Computed values

| Formula | Space group | System | Theory | Remark | Surface formation energy [J/m²] | experiment |
|---|---|---|---|---|---|---|
| B20 RhSi | - | (001) surface plane, thickness t = 7.1 Å | DFT (PBEsol) | doubtful: it includes the strain energy of another functional's geometry | 1.59 | - |
| Na2MgPb | P63/mmc | (10-10) surface plane, thickness t = 17.8 Å | SevenNet-l3i5+D3(BJ) (machine-learned potential) | - | 0.60 | - |
| rock-salt LiBr | Fm-3m | (001) surface plane, thickness t = 16.2 Å | DFT (PBEsol) | - | 0.15 | - |
| Al4GeO8 | C2/m | (001) surface plane, thickness t = 15.1 Å | MACE-MPA-0+D3(BJ) (machine-learned potential) | - | 1.64 | - |
| PtCu | R-3m | (10-11) surface plane, thickness t = 4.6 Å | MEAM (force field) | - | 1.72 | - |
| AgAl6 | C2/m | (100) surface, 13.0 Å film | DFT (PBE) | doubtful: it includes the strain energy of another functional's geometry | 0.99 | - |
| hcp Cu | P63/mmc | (0001) surface plane, thickness t = 10.3 Å | r2SCAN meta-GGA | doubtful: it includes the strain energy of another functional's geometry | 1.55 | Cu (Fm-3m): mean surface energy 1.75 J/m² (in ultra high vacuum or helium) |
| AlBAs2 | R3m | (11-20) surface plane, thickness t = 9.3 Å | r2SCAN meta-GGA | doubtful: it includes the strain energy of another functional's geometry | 0.67 | - |
| zinc-blende InSb | - | (110) surface plane, thickness t = 14.1 Å | DFT (PBE) | - | 0.35 | - |
| ZrTaC2 | P4/mmm | (110) surface plane, thickness t = 6.9 Å | DFT (PBE) | - | 1.45 | - |
| Ge2Sb2Te5 | Cm | (010) surface plane, thickness t = 9.0 Å | r2SCAN meta-GGA | - | 0.21 | - |
| pyrite-type PtP2 | - | (001) surface plane, thickness t = 11.4 Å | DFT (PBEsol) | - | 1.69 | - |
| rock-salt ScN | Fm-3m | (001) surface, 4.5 Å film | r2SCAN meta-GGA | doubtful: it includes the strain energy of another functional's geometry | 1.32 | - |
| orthorhombic LaScO3 | - | (001) surface plane, thickness t = 11.3 Å | DFT (PBEsol) | - | 1.22 | - |
| AlB2-type NbB2 | P6/mmm | (10-11) surface, 12.5 Å film | DFT (PBEsol) | - | 2.15 | - |
| zinc-blende GaBi | F-43m | (110) surface plane, thickness t = 11.4 Å | DFT (PBE) | - | 0.33 | - |